Task: estimate the SCAN result for Co1 Pd1 in R3̄m, #166 (pressurized to 9 GPa).
Answer: computed energy gap 0.00 eV
In experiments on Pd0.5Co0.5 (alloy) at ambient pressure, the band gap is 0 eV (metallic, no gap).

Q: What does HSE06 give for Cs1 In1 Mo2 O8 in P3̄m1, #164?
A: The computed energy gap is 5.87 eV.